Computed values

We ran optB88-vdW//r2SCAN+rVV10 on bis(1-dimethylamino-2-propoxo)copper adsorbed on a-Si3N4 with 4.3 NH2/nm² and 4.3 NH/nm² (2.33 nm² cell) (remark: not checked against measurements; one patch of a glass that a learned potential made; the slab has a lower form) and found that its molecular adsorption energy (negative if bound) is -1.48 eV.
We ran r2SCAN+rVV10 on the reaction CoCp(CO)2 → C7H4CoO2* + H* (by C-H scission; CoCp(CO)2 = dicarbonyl(cyclopentadienyl)cobalt) on bare Mo(110) (1.12 nm² cell) (remark: not checked against measurements) and found that its reaction energy (from the separated reactants to the adsorbed products) is -4.91 eV.
When the reaction Hf(NMe2)4 → HfC8H24N4(H)* (in which the surface's O-H bond parts, with what it took from the surface in brackets; Hf(NMe2)4 = tetrakis(dimethylamido)hafnium) at a full inhibitor layer of phenylphosphonic acid (bound by PhPO3H2 + OH* → PC6H5O3* + H* + H2O; 3.3 per nm²), less one molecule per cell, on amorphous HfO2 with 6.7 OH per nm² (1.19 nm² cell) is calculated with r2SCAN+rVV10 (remark: one patch of a glass that a learned potential made), the Bader charge of the reacting O atom at the transition state is -1.33 e, the Bader charge of the reacting H atom at the transition state is 0.60 e and the Bader charge of the reacting N atom at the transition state is -1.22 e.
We ran transition-state theory on optB88-vdW//r2SCAN+rVV10 on the reaction Mo(cht)(CO)3 → Mo(cht)(CO)2* + CO* (Mo(cht)(CO)3 = tricarbonyl(cycloheptatriene)molybdenum) at a full inhibitor layer of 3-hexyne (bound by hexyne → C6H9* + ½ H2; 2.8 per nm²) on clean TiN(100) (1.78 nm² cell, gas at 10 Pa) (remark: not checked against measurements; from a constrained structure, not a true saddle; the product can fall back, so it assumes a further step that takes 1 s; with estimated vibrations) and found that its log10 of the net rate per site in s⁻¹, ignoring competing reactions (150 °C) is -25.8, its log10 of the net rate per site in s⁻¹, ignoring competing reactions (250 °C) is -23.8 and its log10 of the net rate per site in s⁻¹, ignoring competing reactions (350 °C) is -22.4.
We ran optB88-vdW//r2SCAN+rVV10 on tetrakis(dimethylamido)hafnium adsorbed on a full inhibitor layer of butanethiol (bound by BuSH → C4H9S* + ½ H2; 5.3 per nm²), less one molecule per cell, on (110)-oriented W with a (2×1) superstructure of O in threefold hollows (one O per two surface W atoms) (1.70 nm² cell) (remark: not checked against measurements; the reference layer relaxed to a lower form) and found that its molecular adsorption energy (negative if bound) is -0.84 eV.
We ran transition-state theory on optB88-vdW//r2SCAN+rVV10 on MoO2Cl2 adsorbed on a full inhibitor layer of trimethoxy(phenyl)silane (bound by SiPh(OMe)3 + H* → SiC8H11O2* + CH4O; 1.8 per nm²), less one molecule per cell, on a-Al2O3 (7.2 OH/nm²) (1.11 nm² cell, gas at 10 Pa) (remark: not checked against measurements; one patch of a glass that a learned potential made; the slab has a lower form; with estimated vibrations) and found that its log10 of the equilibrium fractional coverage by the intact molecule, ignoring reactions (400 °C) is -3.6.
We ran transition-state theory on optB88-vdW//r2SCAN+rVV10 on the reaction [C2H3O2]* + CoCp(CO)2 → [C2H3O2]Co(C5H5)(CO)* + CO (CoCp(CO)2 = dicarbonyl(cyclopentadienyl)cobalt) at a full inhibitor layer of acetic acid (bound by AcOH → C2H3O2* + ½ H2; 7.6 per nm²) on clean Ru(0001) (1.57 nm² cell, gas at 10 Pa) (remark: not checked against measurements; its electronic state is in doubt; with estimated vibrations) and found that its Arrhenius activation energy of the reaction from the adsorbed state (250 °C) is 2.24 eV, its log10 of the rate constant of the reaction from the adsorbed state in s⁻¹ (250 °C) is -10.0, its log10 of the reverse rate constant in s⁻¹ (250 °C) is 10.2 and its log10 of the reaction probability per collision (250 °C) is -22.8.
We ran r2SCAN+rVV10 on the reaction O-H* + TiCl4 → O-TiCl3* + HCl at a full inhibitor layer of acetylacetone (enol) (bound by Hacac + OH* → C5H7O2* + H2O; 2.0 per nm²), less one molecule per cell, on a-TiO2 (4.1 OH/nm²) (1.46 nm² cell) (remark: not checked against measurements; one patch of a glass that a learned potential made) and found that its transition-state energy (relative to the separated reactants) is -0.36 eV, its activation barrier (from the adsorbed state) is 0.59 eV, its shift of the transition-state energy by the inhibitor (inhibited less uninhibited surface, each at its best site) is 0.72 eV, its reaction energy (from the separated reactants to the adsorbed products) is -0.77 eV and its reaction energy (from the separated reactants to the separated products) is -0.40 eV.